{"compound": "Au2Cu3Zn3", "space_group": "Pmmm", "system": "neutral Zn-on-Au antisite, 32-atom cell, from the pure elements", "method": "r²SCAN", "energy of formation [eV]": 0.32}
{"compound": "AgHg₂InSe₄", "space_group": "I4̄2m", "system": "neutral point defect Hᵢ, 32-atom supercell, elemental reference states", "method": "PBEsol", "energy of formation [eV]": 0.99}
{"compound": "Fe₈Nb₃Y", "space_group": "P3m1", "system": "neutral point defect Nᵢ, 36-atom supercell, elemental reference states", "method": "SevenNet-0 (machine-learned potential)", "energy of formation [eV]": -1.76}
{"compound": "Ga₂InTi₅", "space_group": "I4/mcm", "system": "neutral point defect In_Ti (11-fold site), 32-atom supercell, elemental reference states", "method": "PBEsol", "energy of formation [eV]": 0.48}
{"compound": "Pb₃SSeTe", "space_group": "P3m1", "system": "neutral point defect V_Te (site 1 of 2), 36-atom supercell, elemental reference states", "method": "HSE06", "remark": "doubtful: it includes the strain energy of another functional's geometry", "energy of formation [eV]": 2.13}
{"compound": "MgS₄Y₂", "space_group": "Cmc2₁", "system": "neutral point defect Fᵢ, 42-atom supercell, elemental reference states", "method": "r²SCAN", "energy of formation [eV]": -1.88}
{"compound": "Au₈BaNi₄", "space_group": "I4/mmm", "system": "neutral point defect Oᵢ, 26-atom supercell, elemental reference states", "method": "HSE06", "remark": "doubtful: it includes the strain energy of another functional's geometry", "energy of formation [eV]": 0.46}
{"compound": "CN₆Zr₇", "space_group": "C2/m", "system": "neutral point defect V_Zr (site 1 of 4), 42-atom supercell, elemental reference states", "method": "r²SCAN", "energy of formation [eV]": 3.13}